Calculated properties

TPSS run on Ni3TlTe3 in P63/m (remark: doubtful: it includes the strain energy of another functional's geometry) finished: formation energy per atom = -0.16 eV per atom